r2SCAN+rVV10 predicts that one H2O molecule in amorphous SiOₓ with x = 1.75 (modelled as Si40O70) (at one cell's lowest site, centred 2.71 Å from the nearest atom of the undisturbed glass, closest contact H to O 2.06 Å, at rest) (remark: the glass is a bond-switching model) has a Bader charge of the molecule of 0.00 e, a longest bond length in the molecule of 0.971 Å, a largest displacement of an atom of the glass of 0.10 Å and a strain energy of the glass of 0.09 eV. optB88-vdW//r2SCAN+rVV10 gives the reaction Si-H* + TiI4 → Si-TiI3* + HI on Si(100) (2×1) reconstructed surface with every dimer atom capped by one H (cell footprint 1.18 nm²) (remark: r2SCAN+rVV10 missed its lab check on barriers) an activation barrier (from the adsorbed state) of 1.68 eV and a transition-state energy (relative to the separated reactants) of 1.06 eV. HSE06 on r2SCAN geometries predicts that an O atom (bonded to 2 In and 1 Ga; 3.83 Å from the defect) at an O vacancy (charge 0; the missing O was bonded to 4 In; nearest metals In at 2.0 Å, In at 2.1 Å, In at 2.5 Å, In at 2.5 Å and Ga at 3.5 Å) in InGaZnO₄ (amorphous, low density, 5.53 g/cm³) (remark: such values missed their lab check; a learned potential made the glass) has a quadrupole coupling C_Q of ¹⁷O of 7.17 MHz. r2SCAN meta-GGA predicts that the point defect Cl_{O} in rutile TiO₂ in P4₂/mnm, #136 has a Bader charge of the Cl atom (defect charge +1) of -0.59 e. RPBE//rev-vdW-DF2 gives atomic chlorine adsorbed as a layer on Co/Si-terminated CoSi(100) (1.17 nm² of surface per periodic cell) (remark: not checked against measurements; the surface itself rearranges; at best metastable in rev-vdW-DF2; lies above a mixture of thinner and denser layers in rev-vdW-DF2; may be far too high, as forms that rebuild the surface were set aside) a mean formation energy per adsorbate (11.9 per nm², against Cl2(g)) of -0.71 eV. r2SCAN+rVV10 gives the V_Mo–Vac_S defect complex in free-standing monolayer 2H-MoS₂ (remark: not checked against measurements) a binding energy (positive if they attract) (between neutral defects) of 0.31 eV. r2SCAN-D4//ωB97X-D3(BJ) predicts that gaseous Ta(NEt2)3 (name: tris(diethylamido)tantalum) (remark: not checked against measurements) has a vertical ionization energy of 4.61 eV and an adiabatic ionization energy of 4.42 eV. harmonic transition-state theory on optB88-vdW//rev-vdW-DF2 gives the reaction AlHI* → AlI* + H* on Al/Ir-terminated IrAl(110) (remark: the same calculation in rev-vdW-DF2 missed its lab check on barriers; a bond is so stretched that an adsorbate may be little more than its pieces) a log10 of the forward rate constant in s⁻¹ (200 °C) of 12.0, a log10 of the forward rate constant in s⁻¹ (300 °C) of 12.2 and a log10 of the forward rate constant in s⁻¹ (400 °C) of 12.3. a collision-limit estimate on r2SCAN-D4//PBE0-D3(BJ) predicts that the gas-phase reaction AlH2(OH) → AlH2 + OH (remark: not checked against measurements) has a log10 of an upper bound on the high-pressure rate constant in s⁻¹ (200 °C) of -40.1, a log10 of an upper bound on the high-pressure rate constant in s⁻¹ (300 °C) of -30.1 and a log10 of an upper bound on the high-pressure rate constant in s⁻¹ (400 °C) of -23.0. r2SCAN meta-GGA predicts that a Zn atom (neighbours O at 1.92, 1.93, 1.99 and 2.08 Å; nearest metal Zn at 2.84 Å; 4.91 Å from the defect) at an O vacancy holding one H (charge 0; as H on metal; the missing O was bonded to 1 Ga and 3 Zn; nearest metals Ga at 1.8 Å, Zn at 1.9 Å, Zn at 2.4 Å, Zn at 2.7 Å and Ga at 2.9 Å) in In-Ga-Zn oxide (amorphous, 1:3:6 metal atomic ratio) (remark: a learned potential made the glass; it may ionize in a larger cell; this form is never the stable one in HSE06) has a net s spin on the atom (in its PAW sphere) of 0.005 electrons, a net p spin on the atom (in its PAW sphere) of 0.003 electrons and a net d spin on the atom (in its PAW sphere) of 0.002 electrons. ωB97X-D3(BJ) predicts that gaseous NbF4Cl⁺ (doublet, cation of: chlorotetrafluoroniobium) has a Hirshfeld charge on the Nb atom of 1.28 e, a least positive Hirshfeld charge on one F atom of -0.15 e, a most positive Hirshfeld charge on one F atom of -0.12 e, a Hirshfeld charge on the Cl atom of 0.28 e, a Hirshfeld spin population on the Nb atom of 0.01 and a lowest Hirshfeld spin population on one F atom of 0.00. HSE06 on r2SCAN geometries predicts that an O atom (neighbours Ga at 1.84 Å (which has 4 O), Ga at 1.89 Å (3 O), Zn at 2.14 Å (4 O), Zn at 2.24 Å (5 O); 5.15 Å from the defect) at an O vacancy holding one H (charge 0; as H on metal; the missing O was bonded to 1 In and 3 Ga; nearest metals Ga at 1.8 Å, Ga at 2.0 Å, Ga at 2.4 Å, In at 2.5 Å and Ga at 3.3 Å) in amorphous In-Ga-Zn oxide (In:Ga:Zn = 1:4:1) (remark: not checked against measurements; a learned potential made the glass; this form is never the stable one in HSE06) has an isotropic ¹⁷O hyperfine coupling of -37.7 MHz, a principal ¹⁷O hyperfine value (smallest in size) of -27.4 MHz, a principal ¹⁷O hyperfine value (middle in size) of -27.9 MHz and a principal ¹⁷O hyperfine value (largest in size) of -58.0 MHz.